Computed values

Task: estimate the DFT (r2SCAN) result for In2Au in Pnma (biaxial ε_∥ = -1.6%, (100) plane).
Answer: largest In–ligand distance in the first coordination shell 3.697 Å and out-of-plane strain ε_⊥ for the (100) orientation 2.208 %